Simulation summary

An O vacancy (charge +1; the missing O was bonded to 2 In and 1 Zn; nearest metals In at 2.1 Å, Zn at 2.4 Å, Zn at 2.8 Å, Zn at 3.7 Å and Ga at 4.0 Å) in amorphous InGaZnO4 of low density (4.75 g/cm³) was studied in DFT (r2SCAN) (remark: not checked against measurements; a learned potential made the glass; this form is never the stable one in HSE06), where its rms EPR linewidth ΔB_rms (whole pattern, In, Ga and H hyperfine structure) equals 712.4 mT, its root-mean-square width of the entire electron spin resonance spectrum arising from indium, gallium and hydrogen hyperfine interactions (neglecting the nucleus that broadens it most) equals 5.4 mT and its spin delocalization (participation ratio, fraction of the ~170-atom cell) equals 0.019.

AlP:Zn (F-43m, N_Zn = 3.8×10²⁰ cm⁻³, 1.56% of Al sites) (periodic charge-neutral doping, pristine r2SCAN lattice constants, SOC not included) was studied in DFT (r2SCAN) (remark: not checked against measurements), where its shift of the valence band maximum on doping, referenced to the host atomic cores equals 0.094 eV, its Bloch spectral weight of the VB edge equals 82 %, its percentage contribution of zinc to the valence band maximum (VBM) equals 3.9 %, its ΔE_C on doping (host-core aligned) equals 0.034 eV, its retained spectral weight at the conduction band minimum (CBM) equals 99 % and its zinc character of the conduction band edge equals 0.6 %.

Within r2SCAN+rVV10, α-quartz SiO2(0001), F coverage 9.7 nm⁻², following replacement of 0.7 O nm⁻² with 2 F per replaced O (1.44 nm^2 surface supercell) is found to have a mean QTAIM (Bader) atomic charge in the starting surface, surface Si subsequently bonded to 1 added F of 3.37 e, a mean net atomic charge (Bader) after modification, surface Si with 1 added F neighbours of 3.38 e, a starting mean length of the surviving Si–O back bonds at surface Si to which 1 added F will be bonded of 1.610 Å and a ⟨d(Si–O)⟩ of the intact back bonds after modification for surface Si bonded to 1 of the added F atoms of 1.603 Å.

A C atom (bonded to 2 H, N and C; one of 2 alike) of intact adsorbed HNEt2 on Ru(0001) with a quarter monolayer of atomic oxygen adsorbed at hcp hollows in a (2×2) arrangement (adsorbed at a surface density of 0.99 × 10¹⁴ per cm²) was studied in r2SCAN on r2SCAN+rVV10 geometries, where its ground-state q_Bader(C) equals 0.33 e, its Bader charge on C in the core-hole state, including the charge of the hole equals -0.78 e and its adsorbate's uptake of Bader electrons in response to core ionisation (overstates the charge transfer) equals 0.32.

Cleavage on the (01-12) plane of Sb (R-3m) (A7 structure, cut between atomic planes 2.92 Å apart) was studied in r2SCAN+rVV10 on r2SCAN geometries (remark: not checked against measurements; may depend on the slab's thickness), where its Griffith work of fracture after relaxation in a 1×1 in-plane cell (both fracture surfaces together) equals 0.855 J m-2.

Within G0W0@ωB97X-D3(BJ)//ωB97X-D3(BJ), gaseous BCl2(NSi2H6) (name: dichloro(disilylamino)borane) is found to have an electron binding energy of occupied level 1, numbered downward from the highest with degenerate levels taken together of 10.9 eV, an electron binding energy of occupied level 2, numbered downward from the highest with degenerate levels taken together of 11.5 eV, an electron binding energy of occupied level 3, numbered downward from the highest with degenerate levels taken together of 12.0 eV, an electron binding energy of occupied level 4, numbered downward from the highest with degenerate levels taken together of 12.4 eV, an electron binding energy of occupied level 5, numbered downward from the highest with degenerate levels taken together of 12.6 eV and an electron binding energy of occupied level 6, numbered downward from the highest with degenerate levels taken together of 12.9 eV.

The N interstitial (N_i) in baddeleyite (ZrO2) (total magnetization (μB): 0 for q = +3, 1 for q = +2) was studied in hybrid DFT (HSE06) (remark: the host also self-traps holes; such energies were too low in their lab check), where its vertical optical ionization energy, hole to the valence band, initial charge state +3 equals 2.57 eV.

Within DFT-PBEsol, the Y_Hf substitution in the TiN(001)/amorphous HfO2/TiN(001) sandwich containing 5.2 extra O per nm² (mixed N/O site (1 N, 7 O), 2.8 Å from the electrode's outermost plane at interface 1, 8.6×10¹³ cm⁻²) (remark: one site in one model; only its sign was checked against measurements) is found to have a ΔΦ_B,n (> 0 when the effective work function increases) of 0.10 eV.

Substitutional Pt on the Si site (Pt_Si) in 4H-SiC (4H polytype, charge -1, spin 3/2, on the hexagonal site of Si, about C3v symmetry, nucleus: Si with 4 C at 1.84 to 1.90 Å, 3.09 Å from the atom with the most spin, mean of 6 alike) was studied in hybrid DFT (HSE06) (remark: the isotropic part lacks core polarization), where its eigenvalue of A(²⁹Si) closest to zero equals -1.24 MHz, its ²⁹Si A-tensor principal component of second-largest magnitude equals -1.44 MHz and its silicon-29 hyperfine interaction along the principal axis of strongest coupling equals -2.14 MHz.

the reaction SiH2Cl2* → SiHCl2* + H* on Ru/Si-terminated CsCl-type RuSi(110) precovered with 16.5 Ru per nm² (0.97 nm² cell) was studied in harmonic transition-state theory on optB88-vdW//rev-vdW-DF2 (remark: the same calculation in rev-vdW-DF2 missed its lab check on clean surfaces' barriers; the surface itself rearranges; the program warned about an electronic state; an adsorbed state may be short-lived; no saddle was found on the path; further bonds break past the saddle), where its 300 °C reverse rate constant per site at unit coverages, log10(k/s⁻¹) equals -4.5.

Within hybrid DFT (HSE06), substitutional Ge on the B site (Ge_B) in cubic BAs (most stable configuration of each charge state) (remark: a charge isn't stable at this strain; not checked against measurements) is found to have a ΔE_f (q = 0) at a hydrostatic volume change ΔV/V_0 = -1.5% of 215 meV, a ΔE_f (q = 0) at a hydrostatic volume change ΔV/V_0 = +1.5% of -209 meV, a formation enthalpy change of the defect in charge state 0 with -2% equibiaxial strain in the (001) plane of 382 meV, a formation enthalpy change of the defect in charge state 0 with +2% equibiaxial strain in the (001) plane of -508 meV, a formation energy relative to the unstrained crystal at -1% strain under [110] uniaxial stress, defect charge 0 of 93 meV and a formation energy relative to the unstrained crystal at +1% strain under [110] uniaxial stress, defect charge 0 of -134 meV.

An O atom (bonded to 1 Ga and 3 Zn; 2.95 Å from the defect) at an O vacancy holding one H (charge +1; as H on metal; the missing O was bonded to 1 Ga and 3 Zn; nearest metals Zn at 1.7 Å, Zn at 2.1 Å, Zn at 2.2 Å, Ga at 3.0 Å and Zn at 3.4 Å) in amorphous gallium zinc oxide with an atomic Ga:Zn ratio of 1:5 was studied in LAK on r2SCAN geometries (remark: such values missed their lab check; a learned potential made the glass), where its ¹⁷O C_Q equals -3.82 MHz.

A Zn atom (bonded to 4 O; 3.67 Å from the defect) at an O vacancy holding one H (charge -1; as H on metal; the missing O was bonded to 4 In; nearest metals In at 1.7 Å, In at 2.4 Å, In at 2.4 Å, In at 2.8 Å and Zn at 3.4 Å) in amorphous indium zinc oxide with an atomic In:Zn ratio of 5:1 was studied in HSE06 on r2SCAN geometries (remark: such values missed their lab check; a learned potential made the glass; metals trap two of the electrons, and in HSE06 such forms are almost never as stable as charge +1), where its ⁶⁷Zn quadrupole coupling constant (C_Q) equals -25.3 MHz.

A surface O atom (bonded to H and 2 Al, and to Ga of the adsorbate; donating 2 H bonds to O; level with the adsorbate-free surface's top heavy atom; one of 3 alike) beside the adsorbed product of the step O-H* + Ga2Cl6 → O-Ga2Cl5* + HCl on α-Al2O3 (0001) (hydroxylated, bridging OH: 15.3 nm⁻²) (adsorbed at a surface density of 0.73 × 10¹⁴ per cm²) was studied in PBEsol ΔSCF on r2SCAN+rVV10 geometries (remark: its lab check passed, but had no case like this; the product may have lower forms), where its O 1s binding energy (referenced to the vacuum level of the adsorbate-free surface, calibrated to one measured line) equals 536.17 eV and its O 1s CLS relative to the substrate component equals 1.83 eV.

an added P atom in a-W64B20N16 (atom relaxed after insertion at the largest voids, unweighted mean over sites) was studied in RPBE on r2SCAN geometries (remark: the same calculation in r2SCAN missed its lab check; a learned potential made the glass; other atoms move most in some hops; single hops understate the barrier to diffusion), where its minimum single-hop barrier equals 1.60 eV and its E_sol at the saddle point of the easiest hop, referenced to bulk P equals 1.61 eV.

An ordered monolayer of the phosphonic acid C18H39O3P (R-PO(OH)2 → RPO3H* + ½ H2, R = octadecyl) on bare Al(111) substrate (coverage 3.63 molecules nm⁻², 1 per surface cell) was studied in rev-vdW-DF2 (remark: this kind of calculation missed its lab check; such tilts were far too large), where its tail tilt angle θ from the surface normal equals 51 degrees.